First-principles data

We ran r2SCAN on HSE06 geometries on the point defect Mn(Ga) in wurtzite GaN (charge 0, spin 2, about C3v symmetry, nucleus: Ga with 4 N at 1.93 to 1.96 Å, 3.19 Å from the atom with the most spin, mean of 6 alike) (remark: the isotropic part lacks core polarization; in a test radical the isotropic part was over 25% off the all-electron value) and found that its isotropic ⁶⁹Ga hyperfine coupling a is 15.7 MHz and its axial ⁶⁹Ga hyperfine coupling b (A∥ = a + 2b) is 0.93 MHz.